DFT results

crystal  space group  system  theory  result
Fr$_2$SrV$_4$O$_{12}$  P4/mmm  temp. 300 K  r2SCAN+U  κ$_L$ 1.3 W/mK; isotopically pure lattice thermal conductivity 1.3 W/mK; lattice thermal conductivity at a grain size of 100 nm 1.2 W/mK; lattice thermal diffusivity 0.79 mm²/s; specific-heat-weighted anharmonic phonon linewidth in percent of frequency 3.6
BaZn$_2$(PO$_4$)$_2$  P2$_1$/c  temp. 300 K  DFT-r2SCAN  lattice thermal conductivity κ$_L$ in the a direction 1.5 W/mK; κ$_L$ along b 1.4 W/mK; lattice thermal conductivity κ$_l$ in the c direction 1.5 W/mK